DFT results

| Formula | Space group | Method | Computed electronic band gap [eV] |
|---|---|---|---|
| HfCrAl intermetallic | Amm2, No. 38 | HSE06 | 0.00 |
| sodium cerium copper chloride Na2CeCuCl8 | P-1, No. 2 | HSE06 | 2.39 |